First-principles data

compound, space group, method, remark, E_form [eV/atom]
Ca1 Mg1 Ni4, "F4̄3m, #216", r²SCAN, doubtful: it includes the strain energy of another functional's geometry, -0.12
Hf2 Nb1 Se6, "C2/m, #12", rev-vdW-DF2, -, -1.14
C2 Ge1 Mn4 Sc2 Si1, "Amm2, #38", PET-OMat-S (machine-learned potential), -, -0.47
Au2 In2 Sb1, "P3m1, #156", PET-OMAD-S (machine-learned potential), -, -0.03